When Cu₂PbTe₄Zn (No. 121) is calculated with r²SCAN, the near-Fermi-level density of states (DOS, window half-width ≈ 0.2 eV) is 0.270 states/eV per atom.
When HfMoNiSi₂ (No. 119) is calculated with r²SCAN+SOC, the near-Fermi-level density of states (DOS, window half-width ≈ 0.2 eV) is 0.614 states/eV per atom.
When MoZnSb (I4mm) is calculated with HSE, the near-Fermi-level density of states (DOS, window half-width ≈ 0.2 eV) is 0.598 states/eV per atom and the mean carrier speed at the Fermi energy is 3.199 10⁵ m/s.
We ran AM05 on Al₂PdPt (No. 225) and found that its near-Fermi-level density of states (DOS, window half-width ≈ 0.2 eV) is 0.323 states/eV per atom and its mean carrier speed at the Fermi energy is 9.881 10⁵ m/s.
When AgCu₂Ni (No. 10) is calculated with MS0, the near-Fermi-level density of states (DOS, window half-width ≈ 0.2 eV) is 0.553 states/eV per atom and the mean carrier speed at the Fermi energy is 4.642 10⁵ m/s.
When HfMgZn₂ (No. 225) is calculated with TPSS, the near-Fermi-level density of states (DOS, window half-width ≈ 0.2 eV) is 0.286 states/eV per atom and the mean carrier speed at the Fermi energy is 5.927 10⁵ m/s.
When orthorhombic NiGe (Pnma) (-0.8% biaxial strain in the (010) plane) is calculated with r²SCAN+SOC, the near-Fermi-level density of states (DOS, window half-width ≈ 0.2 eV) is 0.299 states/eV per atom, the strain energy is 0.707 meV/atom and the ⟨σ_∥⟩ (tension positive) is -1.326 GPa.
When Ca3AgSn2 (P4/mmm) is calculated with WC, the near-Fermi-level density of states (DOS, window half-width ≈ 0.2 eV) is 0.481 states/eV per atom.
We ran HSE on NbW₃ (No. 123) and found that its near-Fermi-level density of states (DOS, window half-width ≈ 0.2 eV) is 0.309 states/eV per atom, its mean carrier speed at the Fermi energy is 8.688 10⁵ m/s, its G_Hill is 129.6 GPa, its Young's modulus (Voigt–Reuss–Hill average) is 338.4 GPa, its C11 is 505.1 GPa and its C12 is 185.7 GPa.
We ran HISS on GeIn₂Ni₃ (No. 191) (on the lattice of Ni3In2Sn) and found that its near-Fermi-level density of states (DOS, window half-width ≈ 0.2 eV) is 0.235 states/eV per atom, its spin polarisation near the Fermi level is 10.05 % and its largest on-site spin moment is 0.309 Bohr magnetons.
When CaMgSn (No. 129) is calculated with DFT-LDA, the near-Fermi-level density of states (DOS, window half-width ≈ 0.2 eV) is 0.194 states/eV per atom.
When AgCuAl (P-6m2) is calculated with DFT-LDA, the near-Fermi-level density of states (DOS, window half-width ≈ 0.2 eV) is 0.202 states/eV per atom and the mean carrier speed at the Fermi energy is 11.34 10⁵ m/s.